First-principles data

With r2SCAN+rVV10, we obtain for a single Ru adatom on Si(111), with one Cl on each top Si atom a nearest-neighbour distance to Si at the saddle point for the most facile hop of 2.26 Å, a z$_{TS}$ − z$_{top}$(clean) for the lowest-barrier hop of -1.16 Å and an absolute Hirshfeld spin moment of the adatom at the saddle point of the easiest hop of 1.15 μB.